Ga<sub>2</sub>Al<sub>6</sub>N<sub>7</sub>P (P3m1)
functional: HISS
density of states within about 0.4 eV of the Fermi level: 0.036 states/eV per atom

Ca<sub>4</sub>Ag<sub>3</sub>Ge (R-3m), neutral interstitial boron atom (B<sub>i</sub>), 32 atoms per supercell
functional: r2SCAN
density of states within about 0.4 eV of the Fermi level: 0.439 states/eV per atom

La<sub>2</sub>Ni<sub>3</sub>Ga<sub>2</sub> (P2<sub>1</sub>/m), neutral vacant lanthanum site (Vac<sub>La</sub>) (12-fold site), 28 atoms per supercell
functional: AM05
density of states within about 0.4 eV of the Fermi level: 0.662 states/eV per atom

TiZr<sub>2</sub>TaSe<sub>8</sub> (C2/m), neutral vacant selenium site (Vac<sub>Se</sub>) (site 3 of 4), 24 atoms per supercell
functional: r2SCAN+D3(BJ)
density of states within about 0.4 eV of the Fermi level: 0.309 states/eV per atom

Ta3Mo5 (P4/mmm), neutral Ta-on-Mo antisite (next to 8 Mo), 32-atom cell
functional: r2SCAN+SOC
density of states within about 0.4 eV of the Fermi level: 0.573 states/eV per atom

LiFePb<sub>2</sub>O<sub>6</sub> (R3), neutral vacant oxygen site (Vac<sub>O</sub>) (next to 1 Fe and 1 Li), 40 atoms per supercell
functional: r2SCAN
density of states within about 0.4 eV of the Fermi level: 0.173 states/eV per atom
spin polarisation near the Fermi level: -42.37 %
net spin moment of the cell: 8.159 μB
largest spin moment on one atom: 2.854 μB

CuGa5 (I4/mcm)
functional: v2-sregTM
density of states within about 0.4 eV of the Fermi level: 0.311 states/eV per atom

Sc<sub>6</sub>AsP<sub>2</sub>Sb<sub>3</sub> (C2/m), neutral interstitial oxygen atom (O<sub>i</sub>), 36 atoms per supercell
functional: HSE06
density of states within about 0.4 eV of the Fermi level: 0.166 states/eV per atom

Ba2SrMgO (P4/mmm), neutral O vacancy, 30-atom cell
functional: HSE06
density of states within about 0.4 eV of the Fermi level: 0.719 states/eV per atom

Zr<sub>3</sub>C<sub>2</sub> (R-3m), neutral vacant zirconium site (Vac<sub>Zr</sub>) (6-fold site), 35 atoms per supercell
functional: rev-vdW-DF2
density of states within about 0.4 eV of the Fermi level: 0.614 states/eV per atom

Pd6Ag5Sn (P2/m)
functional: r2SCAN+SOC
density of states within about 0.4 eV of the Fermi level: 0.266 states/eV per atom

TaTiVSnS<sub>8</sub> (P2/m)
functional: BEEF-vdW
density of states within about 0.4 eV of the Fermi level: 0.337 states/eV per atom
spin polarisation near the Fermi level: 58.50 %
largest spin moment on one atom: 1.570 μB
energy of mixing from TaV2SnS8 and TaTi2SnS8 in the P2/m structure: -1.879 meV/atom

Hf5Zr3Pt2Cu2 (Cm)
functional: r2SCAN
density of states within about 0.4 eV of the Fermi level: 0.636 states/eV per atom
energy of mixing from Hf4PtCu and Zr4PtCu in the Cmmm structure: 2.079 meV/atom

Hf<sub>2</sub>TiVN<sub>4</sub> (R-3m)
functional: vdW-DF-C09
density of states within about 0.4 eV of the Fermi level: 0.482 states/eV per atom

Zr<sub>5</sub>C<sub>4</sub>N (C2/m), silicon substitutional on carbon (Si<sub>C</sub>) (site 2 of 2), on 1 of 12 sublattice sites
functional: HSE06
density of states within about 0.4 eV of the Fermi level: 0.146 states/eV per atom

Sr<sub>2</sub>Ca<sub>2</sub>Zn<sub>3</sub> (R-3m)
functional: GAM
density of states within about 0.4 eV of the Fermi level: 0.823 states/eV per atom